First-principles data

HSE06 predicts that Ag2SiO3 in P212121 (-0.75% biaxial strain in the (001) plane) has a theoretical minimum direct band gap of 2.024 eV.

LDA predicts that monoclinic C7H8Se in P2_1 (at a pressure of 1 GPa) has a theoretical minimum direct band gap of 2.732 eV.

optB86b-vdW predicts that orthorhombic CN4Si2 in Aea2 has a theoretical minimum direct band gap of 4.473 eV.

r²SCAN gives cubic Br6CsKW in F-43m (remark: doubtful: a missing or small moment may come from starting with too little spin, or none) a ΔE_f of -1.3 eV atom⁻¹.

r²SCAN gives tetragonal Ag6SbTa in P4/mmm an elastic constant C33 of 111.3 GPa, an elastic constant C44 of 42.91 GPa, a ν_H of 0.401, a longitudinal sound velocity v_l (polycrystalline) of 3.570 km/s, an isotropic aggregate V_S of 1.454 km/s and a Debye temperature from elastic constants of 185.7 K.

r²SCAN predicts that tetragonal S3Sn in P4/nmm has a V/N of 22 Å3/atom.

PBEsol predicts that B5N3As2 in Cm (+2% biaxial strain in the (001) plane) has a DOS near E_F (about ±0.2 eV) of 0.018 states/eV per atom, a strain energy per atom of 9.876 meV per atom and a direction-averaged in-plane stress σ_ip (positive for tension) of 9.196 GPa.

r2SCAN+D3(BJ) gives orthorhombic ClN3 in Cmc2_1 (at a pressure of 1 GPa) a m_h* (harmonic average over directions) of 6.869 m0.

PET-OMAD-S (machine-learned potential) gives hexagonal Cs2PSbZn2 in P-6m2 (P-6m2-ordered, unlike-pair fraction 50%) an E − E(P-6m2 order, 0% unlike pairs) of -28.18 meV per atom.

HSE06+BSE gives trigonal CaCl6CsSb in P312 (+1% biaxial strain parallel to (0001)) a median energy of optical excitations of 6.715 eV.

LDA predicts that NaCl-type HgO (initial structure: rock salt) has a ΔE_f of -0.4 eV atom⁻¹. As measured, HgO (montroydite (red, orthorhombic), Pnma) has a formation enthalpy of -0.4707 eV/atom (298.15 K).

PBEsol predicts that Pd4PtTe in C2/m has an a-axis length of 8.736 angstrom, a unit-cell parameter b of 4.049 angstrom, a lattice constant c of 5.625 angstrom, a density ρ of 13.24 g/cm³, an avg. NN distance r_NN of 2.735 angstrom and a β (conventional cell) of 109.3 °.

TM predicts that orthorhombic Li2SnTe3 in Imm2 has a ΔE_f of -0.6 eV atom⁻¹.

HSE06 gives monoclinic Ag3SbTe4 in C2/m a DOS near E_F (about ±0.2 eV) of 0.351 states/eV per atom.

RPA@PBEsol predicts that tetragonal Si2V in I4/mmm (remark: doubtful: it includes the strain energy of another functional's geometry) has a total energy with respect to the P6422 structure of 71.82 meV per atom.

BEEF-vdW gives trigonal As2CaLaPd2 in P-3m1 (-0.75% biaxial strain parallel to (0001)) a DOS near E_F (about ±0.2 eV) of 0.254 states/eV per atom.